DFT results

Q: What does rVV10 give for Cr₂Ga₂Se₅ in P3̄m1 (remark: doubtful)?
A: The spin polarisation near the Fermi level is 64.57 %.

Q: What does r2SCAN+rVV10 give for C₆H₁₄O₅ in C2 (at 4.5 gigapascals)?
A: The mean electron effective mass is 2.69 m_e.

Q: What does r2SCANh give for Nb₃TeI₇ in P3m1 (-1.6% uniaxial deformation along [112̄0])?
A: The calculated smallest direct gap is 1.145 eV.

Q: What does BEEF-vdW give for SiTe2 in Pa-3?
A: The density of states within about 0.4 eV of the Fermi level is 0.644 states/eV per atom and the energy relative to the octahedral (1T) structure is 175.0 meV/atom.

Q: What does DFT-PBEsol give for TaNbAsP in Cm (+4.5% shear strain between [100] and [010])?
A: The calculated band gap is 0.00 eV.

Task: estimate the WC result for Ti in P6/mmm (+1% uniaxial deformation along [0001]).
Answer: mean Fermi velocity 2.222 10⁵ m/s

Q: What does PET-OMAD-S (machine-learned potential) give for TaNbRh₆ in P4/mmm ((001) biaxial strain, ε = -1.5%)?
A: The energy relative to the unstrained cell is 8.663 meV/atom and the mean in-plane stress, positive in tension is -6.719 GPa.

Q: What does DFT-r2SCAN give for FeCoPt2 in Pmmm?
A: The net magnetic moment is 1.48 μB/atom.

Task: estimate the AM05 result for La₄Ni₆Pt₂SiGe₇ in I4̄2m.
Answer: density of states within about 0.4 eV of the Fermi level 0.613 states/eV per atom

Q: What does DFT-r2SCAN give for Ti₄NbW₃Cu₄ in P1̄?
A: The density is 10.20 g/cm³, the mean distance to the nearest neighbour is 2.638 Å, the lattice constant a is 6.329 Å, the lattice constant b is 6.329 Å and the lattice constant c is 9.404 Å.

Q: What does MACE-MPA-0 (machine-learned potential) give for Cd₇In₃O₂ in Cmmm (remark: without LO-TO splitting)?
A: The highest zone-center phonon frequency is 414 cm-1.

Task: estimate the DFT-PBEsol result for UFeGa in P6̄2m (+1.6% uniaxial deformation along [0001]).
Answer: mean transverse strain -0.649 %

Task: estimate the r2SCAN+rVV10 result for V₂MoSeTe₅ in Cm.
Answer: net magnetic moment 0.22 μB/atom

Task: estimate the PET-OMat-S (machine-learned potential) result for Sc₂HfAs₃ in I4/mmm.
Answer: elastic constant C44 39.33 GPa, Poisson's ratio (Hill average) 0.254, longitudinal speed of sound in a polycrystal 5.079 km/s, transverse speed of sound in a polycrystal 2.917 km/s and elastic Debye temperature 353.5 K

Q: What does PET-OMat-S (machine-learned potential) give for Ba2Cu2Cr2TeS5 in Pm?
A: The bulk modulus is 56 GPa.

Task: estimate the DFT-PBEsol result for ScZr₄Tl₅ in P4/mmm.
Answer: volume 21.8 Å³/atom